DFT-PBEsol predicts that substitutional Ge on the Si site (GeSi) (site 1 of 2) in MoSi7C8 (space group #119) (substituted fraction x = 1/14) has a ΔE_sub of 1.23 eV.
DFT (LDA) predicts that Cd2OSe (space group Cmc21) has an electronic density of states near the Fermi level (within about 0.2 eV) of 0.070 states/eV per atom.
DFT-PBEsol predicts that In4Al2P2SbAs3 (space group #6) has a ΔH_mix relative to In2AlPAs2 (Pm) and In2AlPSb2 (Pm) of 11.17 meV/atom.
DFT (r2SCAN) gives substitutional Sn on the vanadium site (Sn_V) in magnesium cobalt vanadium oxide MgCo2V2O8 (space group #12) (substituted fraction x = 1/4) a ΔE_sub of 4.60 eV.
r2SCAN+D3(BJ) gives a (100)-oriented surface of Zn3SSeTe (space group #44) (8.1 Å thick) a calculated smallest valence-to-conduction band gap at the same k-point of 2.022 eV.
hybrid DFT (HSE06) predicts that substitutional Pb on the Cu site (PbCu) in CuInSSe (space group #24) (substituted fraction x = 1/8) has a ΔE_sub of 2.05 eV.
In the lab, undoped SrTiO3 (cubic perovskite, Pm-3m) shows a band gap of 3.2 eV. M06-SX gives substitutional Zr on the Sr site (ZrSr) in cubic perovskite strontium titanate (dopant: Zr, 25%) (remark: doubtful: the cells may differ in a second way, such as a distortion that only some of them made, so their differences needn't come from the stated change) a calculated max. energy gap near E_F of 3.055 eV, a calculated E_LUMO − E_HOMO of 0.671 eV, a net magnetic moment of the simulation cell (spin only) of 2 Bohr magnetons and a max. atomic spin moment m_s of 0.761 Bohr magnetons.
vdW-DF2 gives a (010)-oriented surface of Pt-Ag-Zn compound Pt5AgZn6 (space group #65) (18.0 Å thick) a work function φ of 5.11 eV.